optB88-vdW on rev-vdW-DF2 geometries predicts that an ordered monolayer of the amine C4H11N (R-NH2 → RNH2*, R = butyl) on clean TiN(100) surface (areal density 4.48 nm⁻², 2-molecule supercell) (remark: this kind of calculation missed its lab check; such changes were mostly too negative; noisy by about 0.05 eV; its size may be too small, as electrons can leak through the layer) has a work function shift ΔΦ on coating of -1.52 eV.